Simulation summary

| Compound | Space group | Case | Theory | Remark | Formation enthalpy [eV] |
|---|---|---|---|---|---|
| WMo3Se8 | Pmm2 | neutral Se-on-Mo antisite (site 2 of 3), 24-atom cell, from the pure elements | MACE-MPA-0+D3(BJ) (machine-learned potential) | - | 3.99 |
| monoclinic HfGeZrTiO$_{8}$ | No. 5 | neutral O vacancy defect (next to 1 Ge), 24-atom cell, from the pure elements | DFT (r2SCAN) | - | 4.28 |
| triclinic Sn$_{2}$Ge$_{3}$Si$_{3}$ | No. 1 | neutral Si vacancy defect (site 3 of 3), 32-atom cell, from the pure elements | DFT (r2SCAN) | doubtful: it includes the strain energy of another functional's geometry | 2.38 |
| C15b MgCu$_{4}$Sn | - | neutral Cu vacancy defect, 24-atom cell, from the pure elements | DFT (LDA) | doubtful: it includes the strain energy of another functional's geometry | 1.31 |
| 4H-SiC | - | neutral C interstitial, 72-atom cell, Si-rich | SevenNet-l3i5 (machine-learned potential) | - | 4.48 |
| rhombohedral Sc$_{2}$ZnO$_{4}$ | No. 160 | neutral O vacancy defect (next to 3 Sc), 28-atom cell, from the pure elements | MACE-MPA-0 (machine-learned potential) | - | 6.62 |
| HfZrTi2N4 | I-4m2 | neutral N vacancy (next to 1 Hf, 3 Ti and 2 Zr), 32-atom cell, from the pure elements | DFT (r2SCAN) | doubtful: it includes the strain energy of another functional's geometry | 3.35 |
| monoclinic GaAl$_{3}$As$_{4}$ | No. 6 | neutral O interstitial defect, 32-atom cell, from the pure elements | DFT (r2SCAN) | doubtful: it includes the strain energy of another functional's geometry | -1.78 |
| tetragonal Mg$_{2}$SnSiN$_{4}$ | No. 82 | neutral Mg antisite on the Si site, 32-atom cell, from the pure elements | DFT (LDA) | - | 5.99 |
| tetragonal HfZrO$_{4}$ | No. 115 | neutral Hf vacancy defect, 24-atom cell, from the pure elements | DFT (PBEsol) | doubtful: it includes the strain energy of another functional's geometry | 16.66 |
| monoclinic WMo$_{3}$S$_{4}$Se$_{4}$ | No. 8 | neutral Se vacancy defect (site 2 of 4), 24-atom cell, from the pure elements | AM05 | doubtful: it includes the strain energy of another functional's geometry | 2.98 |
| trigonal GeSi$_{2}$ | No. 164 | neutral F interstitial defect, 24-atom cell, Si-rich | MS2 | doubtful: it includes the strain energy of another functional's geometry | -1.11 |